{"formula": "orthorhombic BaSrCuGe₂Si", "sg": "Fmmm", "xc": "r2SCAN meta-GGA", "quadrupole coupling size (Sr) [MHz]": 12.0, "highest NQR line (Sr) [MHz]": 2.01, "field gradient Vzz (Cu) [×10²¹ V/m²]": 5.28, "field gradient's asymmetry (Cu)": 0.15, "quadrupole coupling size (Cu) [MHz]": 28.1, "highest NQR line (Cu) [MHz]": 14.1}
{"formula": "tetragonal Ho₂Pd₂In", "sg": "P4/mbm", "xc": "r2SCAN meta-GGA", "quadrupole coupling size (In) [MHz]": 173, "highest NQR line (In) [MHz]": 28.8}